{"compound": "Ta2NbN3", "space_group": "P-3m1", "method": "PW91", "remark": "doubtful: it includes the strain energy of another functional's geometry", "ΔH_f [eV atom⁻¹]": -1.00}
{"compound": "orthorhombic Pb₂SSe", "space_group": "No. 74", "method": "DFT (PBE)", "ΔH_f [eV atom⁻¹]": -0.55}
{"compound": "α-cristobalite SiO₂", "experiment": "formation enthalpy -909.5 kJ/mol (α-cristobalite, 298 K)", "method": "DFT (PBEsol)", "ΔH_f [eV atom⁻¹]": -2.91}
{"compound": "monoclinic Ni₂AsSb", "space_group": "No. 8", "method": "PET-OMat-S (machine-learned potential)", "ΔH_f [eV atom⁻¹]": -0.25}
{"compound": "Ti3P-type Ta₃Si", "experiment": "formation enthalpy -36.9 kcal/mol (298 K)", "method": "r2SCAN meta-GGA", "ΔH_f [eV atom⁻¹]": -0.48}
{"compound": "trigonal cobalt ruthenium silicide (Co₂RuSi₆)", "space_group": "No. 164", "method": "MACE-MPA-0 (machine-learned potential)", "ΔH_f [eV atom⁻¹]": -0.41}
{"compound": "hexagonal tungsten molybdenum oxide (W₃MoO₈)", "space_group": "No. 187", "method": "r²SCAN+rVV10", "ΔH_f [eV atom⁻¹]": -2.09}
{"compound": "NbPb2CGe2", "space_group": "P3m1", "method": "DFT (PBEsol)", "ΔH_f [eV atom⁻¹]": 0.71}
{"compound": "monoclinic PbSiCSn", "space_group": "No. 8", "method": "DFT (PBE)", "remark": "doubtful: it includes the strain energy of another functional's geometry", "ΔH_f [eV atom⁻¹]": 0.50}
{"compound": "tetragonal barium zirconium lead oxide (Ba₂ZrPbO₆)", "space_group": "No. 123", "method": "DFT (PBEsol)", "ΔH_f [eV atom⁻¹]": -2.57}
{"compound": "trigonal TiSSe", "space_group": "No. 156", "method": "r2SCAN meta-GGA", "remark": "doubtful: it includes the strain energy of another functional's geometry", "ΔH_f [eV atom⁻¹]": -1.39}
{"compound": "tetragonal ZnAl₂SiO₆", "space_group": "No. 123", "method": "r2SCAN meta-GGA", "ΔH_f [eV atom⁻¹]": -1.37}
{"compound": "monoclinic SnGeTi₄O₁₂", "space_group": "No. 5", "method": "LAK", "remark": "doubtful: it includes the strain energy of another functional's geometry", "ΔH_f [eV atom⁻¹]": -2.74}
{"compound": "trigonal Ga₆Al₂TeSe₇", "space_group": "No. 156", "method": "PBEsol+D3(BJ)", "remark": "doubtful: it includes the strain energy of another functional's geometry", "ΔH_f [eV atom⁻¹]": -0.49}
{"compound": "tetragonal titanium niobium nitride (TiNbN₂)", "space_group": "No. 123", "method": "PET-OMAD-S (machine-learned potential)", "ΔH_f [eV atom⁻¹]": -1.56}
{"compound": "monoclinic Al₆P₂As₃Sb", "space_group": "No. 8", "method": "PET-OMAD-S (machine-learned potential)", "ΔH_f [eV atom⁻¹]": -0.40}
{"compound": "Mo2P", "space_group": "I41/amd", "method": "DFT (PBE)", "ΔH_f [eV atom⁻¹]": 0.17}
{"compound": "orthorhombic barium tin titanium oxide (Ba₂SnTiO₆)", "space_group": "No. 25", "method": "revPBE", "ΔH_f [eV atom⁻¹]": -2.53}
{"compound": "MgTiO3", "space_group": "R3m", "experiment": "MgTiO3 (R-3): formation enthalpy -1572.6 kJ/mol (298.15 K, solution calorimetry)", "method": "r2SCAN meta-GGA", "ΔH_f [eV atom⁻¹]": -2.93}
{"compound": "Li2BaGa2", "space_group": "I4/mmm", "method": "PET-OMAD-S (machine-learned potential)", "ΔH_f [eV atom⁻¹]": -0.29}
{"compound": "orthorhombic palladium nickel silicide (PdNiSi₂)", "space_group": "No. 31", "method": "PET-OMat-S (machine-learned potential)", "ΔH_f [eV atom⁻¹]": -0.45}
{"compound": "monoclinic SiGe₅N₈", "space_group": "No. 6", "method": "rev-vdW-DF2", "remark": "doubtful: it includes the strain energy of another functional's geometry", "ΔH_f [eV atom⁻¹]": -0.28}
{"compound": "ScPb2NbO6", "space_group": "Pmm2", "method": "DFT-LDA", "ΔH_f [eV atom⁻¹]": -2.70}
{"compound": "monoclinic Cs₂SiSe₄", "space_group": "No. 12", "method": "r²SCAN+D4", "remark": "doubtful: it includes the strain energy of another functional's geometry", "ΔH_f [eV atom⁻¹]": -1.02}
{"compound": "Ba3Nb2SnO9", "space_group": "Cmmm", "method": "r2SCAN meta-GGA", "remark": "doubtful: it includes the strain energy of another functional's geometry", "ΔH_f [eV atom⁻¹]": -2.87}
{"compound": "monoclinic NiPtGeSi", "space_group": "No. 6", "method": "AM05", "remark": "doubtful: it includes the strain energy of another functional's geometry", "ΔH_f [eV atom⁻¹]": -0.54}
{"compound": "tetragonal magnesium lead zinc telluride (MgPbZn₂Te₄)", "space_group": "No. 115", "method": "SCAN", "remark": "doubtful: it includes the strain energy of another functional's geometry", "ΔH_f [eV atom⁻¹]": -0.47}
{"compound": "rhombohedral indium gallium aluminum antimonide (InGaAl₂Sb₄)", "space_group": "No. 160", "method": "SevenNet-l3i5 (machine-learned potential)", "ΔH_f [eV atom⁻¹]": -0.14}
{"compound": "tetragonal lanthanum ruthenium nickel silicide (La₂RuNi₃Si₄)", "space_group": "No. 99", "method": "DFT (PBE)", "ΔH_f [eV atom⁻¹]": -0.73}
{"compound": "orthorhombic Ca-La-Al compound CaLaAl₈", "space_group": "No. 65", "method": "r2SCAN meta-GGA", "remark": "doubtful: it includes the strain energy of another functional's geometry", "ΔH_f [eV atom⁻¹]": -0.30}
{"compound": "hexagonal molybdenum hafnium sulfide (Mo₃HfS₈)", "space_group": "No. 187", "method": "DFT (PBEsol)", "remark": "doubtful: it includes the strain energy of another functional's geometry", "ΔH_f [eV atom⁻¹]": -1.03}
{"compound": "InAl3O6", "space_group": "Cm", "method": "BLYP", "remark": "doubtful: it includes the strain energy of another functional's geometry", "ΔH_f [eV atom⁻¹]": -2.64}